First-principles data

| crystal | space group | case | functional | remark | formation energy [eV per atom] |
|---|---|---|---|---|---|
| orthorhombic Au3Mg2Pd3 | #25 | 1 + 1 superlattice | HSE06 | doubtful: it includes the strain energy of another functional's geometry | -0.56 |
| monoclinic ordered PdTe0.5Se0.5S | #4 | 2 + 2 superlattice | r2SCAN | doubtful: it includes the strain energy of another functional's geometry | -0.31 |
| monoclinic As2MnP2Ru | #10 | 1 + 1 superlattice | PET-OMat-S (machine-learned potential) | - | -0.37 |
| tetragonal C2CrHf | #141 | - | SevenNet-l3i5 (machine-learned potential) | - | -0.25 |
| rhombohedral BaCa2Cd2Zn2 | #166 | - | PBEsol | - | -0.21 |
| orthorhombic AuGa2InLa | #44 | - | r2SCAN | - | -0.69 |
| orthorhombic CCoIrMgRu | #47 | 1 + 1 superlattice | LDA | - | -0.05 |
| orthorhombic ordered Mg0.25Cd0.25Zn0.5Se | #25 | - | HSE06 | - | -0.97 |